With TASK, we obtain for H interstitial in the interfacial region of Al₂O₃ on As-terminated (001) GaAs (8.8 Å into the GaAs from interface 1, the upper As-terminated (001) face of GaAs against Al2O3, bonded to 1 As + 1 Ga at charge +1, bonded to 1 Ga at charge -1) (remark: one site in one model; shallow levels aren't counted) a most stable defect charge state with the Fermi energy at the valence-band maximum of GaAs of 1 e and a stable charge state for the Fermi level at the GaAs conduction band minimum of -1 e.